When aqueous complex formation ([Cu(H2O)6]^2+ + C2H6O7P2^2- = [Cu(C2H6O7P2)(H2O)3] + 3 H2O) (ligand, in any protonation state: 1-hydroxyethane-1,1-diphosphonate) is calculated with r2SCAN-D4/SMD//B3LYP-D4 with 12 explicit outer waters (remark: the same calculation in ωB97M-V/SMD missed its lab check; the method's mean absolute error on like measurements is 1.9 log units), the log10 of the binding constant at 25 °C is 8.8.

When the aqueous equilibrium [Ga(H2O)6]³⁺ + C3H6NO2⁻ ⇌ [Ga(C3H6NO2)(H2O)4]²⁺ + 2 H2O (ligand, in any protonation state: L-alaninate) is calculated with r2SCAN-D4/SMD//B3LYP-D4 with 12 explicit outer waters (remark: the same calculation in ωB97M-V/SMD missed its lab check; the method's mean absolute error on like measurements is 1.9 log units), the log10 of the binding constant at 25 °C is 10.1.

When [Ni(H2O)6]²⁺ + CH4N2S ⇌ [Ni(CH4N2S)(H2O)5]²⁺ + H2O in water (ligand, in any protonation state: thiourea) is calculated with PBE0-D3(BJ)/SMD//B3LYP-D4 with no outer waters (remark: the same calculation in ωB97M-V/SMD missed its lab check; the method's mean absolute error on like measurements is 8.8 log units), the log10 of the binding constant at 25 °C is 1.9.

We ran PBE0-D3(BJ)/SMD//B3LYP-D4 with no outer waters on the aqueous equilibrium [Ni(H2O)6]²⁺ + H2P2O7²⁻ ⇌ [Ni(H2P2O7)(H2O)5] + H2O (ligand, in any protonation state: pyrophosphate) (remark: the same calculation in ωB97M-V/SMD missed its lab check; the method's mean absolute error on like measurements is 8.8 log units) and found that its log10 of the binding constant at 25 °C is 12.3.

When the aqueous equilibrium [Au(H2O)2]⁺ + C2O4²⁻ ⇌ [Au(C2O4)(H2O)]⁻ + H2O (ligand, in any protonation state: oxalate) is calculated with ωB97M-V/SMD//B3LYP-D4 with no outer waters (remark: this method missed its lab check; the method's mean absolute error on like measurements is 8.1 log units), the log10 of the binding constant at 25 °C is 9.8 and the standard Gibbs energy of reaction at 25 °C is -55.9 kJ/mol.

When the binding of the HO2⁻ anion to [Ru(HO2)(H2O)5]²⁺ yielding [Ru(HO2)2(H2O)4]⁺ + H2O in water (ligand, in any protonation state: peroxide) is calculated with ωB97M-V/SMD//B3LYP-D4 with 12 explicit outer waters (remark: this method missed its lab check; the method's mean absolute error on like measurements is 1.8 log units), the log10 of the binding constant at 25 °C is 10.9 and the standard Gibbs energy of reaction at 25 °C is -62.1 kJ/mol.

When aqueous complex formation ([Ni(H2O)6]^2+ + C7H3NO4^2- = [Ni(C7H3NO4)(H2O)3] + 3 H2O) (ligand, in any protonation state: dipicolinate) is calculated with PBE0-D3(BJ)/SMD//B3LYP-D4 with no outer waters (remark: the same calculation in ωB97M-V/SMD missed its lab check; the method's mean absolute error on like measurements is 8.8 log units), the log10 of the binding constant at 25 °C is 20.6.

We ran DLPNO-CCSD(T)/CBS//B3LYP-D4 plus ωB97M-V/SMD solvation with no outer waters on the binding of the C2H3O2⁻ anion to [Cd(H2O)7]²⁺ yielding [Cd(C2H3O2)(H2O)6]⁺ + H2O in water (ligand, in any protonation state: acetate) (remark: the same calculation in ωB97M-V/SMD missed its lab check; the method's mean absolute error on like measurements is 9.5 log units) and found that its log10 of the binding constant at 25 °C is 4.8.

We ran r2SCAN-D4/SMD//B3LYP-D4 with no outer waters on the aqueous equilibrium [Ca(H2O)9]²⁺ + C2H4O7P2⁴⁻ ⇌ [Ca(C2H4O7P2)(H2O)4]²⁻ + 5 H2O (ligand, in any protonation state: 1-hydroxyethane-1,1-diphosphonate) (remark: the same calculation in ωB97M-V/SMD missed its lab check; the method's mean absolute error on like measurements is 8.8 log units) and found that its log10 of the binding constant at 25 °C is 25.5.

When aqueous complex formation ([Co(H2O)6]^2+ + C3H2O4^2- = [Co(C3H2O4)(H2O)4] + 2 H2O) (ligand, in any protonation state: malonate) is calculated with r2SCAN-D4/SMD//B3LYP-D4 with 12 explicit outer waters (remark: the same calculation in ωB97M-V/SMD missed its lab check; the method's mean absolute error on like measurements is 1.9 log units), the log10 of the binding constant at 25 °C is 6.3.

When the binding of the HO2⁻ anion to [Sc(HO2)(H2O)5]²⁺ yielding [Sc(HO2)2(H2O)4]⁺ + H2O in water (ligand, in any protonation state: peroxide) is calculated with PBE0-D3(BJ)/SMD//B3LYP-D4 with 12 explicit outer waters (remark: the same calculation in ωB97M-V/SMD missed its lab check; the method's mean absolute error on like measurements is 2.2 log units), the log10 of the binding constant at 25 °C is 6.1.

We ran ωB97M-V/C-PCM//B3LYP-D4 with no outer waters on the ligand substitution reaction [Cr(NH3)5(H2O)]³⁺ + NH3 → [Cr(NH3)6]³⁺ + H2O in water (remark: the same calculation in ωB97M-V/SMD missed its lab check) and found that its log10 of the binding constant at 25 °C is 5.2.